Computed values

1. ZnMg2HgS2Te2 (space group P1): GGA-PBEsol formation energy referenced to the Cm phases of HgZn3S2Te2 and HgMg3S2Te2 29.79 meV atom⁻¹